[PBEsol+D3(BJ)] TeO2(010) [Fdd2, no. 43], 10.6 Å film (remark: doubtful: it includes the strain energy of another functional's geometry): surface energy = 0.9 J m⁻²
[WC] MgV2O4 [R3m, no. 160], point defect Au_Mg (4-fold site), 1 in 4 (remark: doubtful: it includes the strain energy of another functional's geometry): substitutional energy = 5.8 eV
[AM05] Cs2ZrBr5I [I4mm, no. 107], point defect Ba_Cs, 1 in 8 (remark: doubtful: it includes the strain energy of another functional's geometry): substitutional energy = -0.4 eV
[DFT-r2SCAN] Sr4Bi2Sb [I-42d, no. 122], point defect V_Sb^{0}, 28-atom cell: density of states within about 0.4 eV of the Fermi energy = 0.416 states/eV per atom
[DFT (LDA)] Zn4TeSe3 [R-3m] (remark: doubtful: it includes the strain energy of another functional's geometry): formation energy referenced to the R-3m phases of ZnTe and ZnSe = 5.724 meV atom⁻¹
[DFT-PBEsol] MgTi2FeIr2Ga2 [P-4m2, no. 115]: density of states within about 0.4 eV of the Fermi energy = 0.461 states/eV per atom, spin polarization P close to the Fermi level = 28.13 %, maximum local spin moment = 0.534 μB
[DFT-r2SCAN] Rb2MgHF3, slab cut parallel to the (100) plane, about 10 Å thick ({100} on the underlying tetragonal axes), with Cs for the outermost Rb: conduction band minimum below the vacuum level = 0.4 eV
[DFT-r2SCAN] Ti3AsSe3(0001) [P63/m, no. 176], 3.5 Å film: computed band gap = 0.5 eV
[DFT-r2SCAN] Zr5Ge3 [P63/mcm, no. 193], point defect Mn_Zr (8-fold site), 1 in 20: density of states within about 0.4 eV of the Fermi energy = 0.519 states/eV per atom, spin polarization P close to the Fermi level = -0.29 %, net magnetic moment of the simulation cell (spin only) = 3.626 μB, maximum local spin moment = 3.825 μB
[DFT-HSE06] LaNi2Ga, slab cut parallel to the (10-10) plane, about 11 Å thick (on the ordered crystal's own axes), with Lu for the outermost La: computed band gap = 0.0 eV
[DFT (LDA)] beta-NaN3(10-10), 10.5 Å film (remark: doubtful: it includes the strain energy of another functional's geometry): surface energy = 0.5 J m⁻²
[DFT-PBEsol] CoPt2Ni9 [P4/mmm], Ag substituting for Pt, 1 in 8: substitutional energy = 1.0 eV